1. low-cristobalite SiO2(101) with 4.9 single silanol groups per square nanometre, reaction O-VO(OiPr)2* + H2O → O-VO(OH)(OiPr)* + iPrOH (co-reactant's ligand exchange; following O-H* + VO(OiPr)3 → O-VO(OiPr)2* + iPrOH; the grafted V is bonded to one O of the surface), 1.63 nm² surface cell: r2SCAN+rVV10 (remark: the reference surface relaxed to a lower form) Bader charge of the reacting V atom at the transition state 2.28 e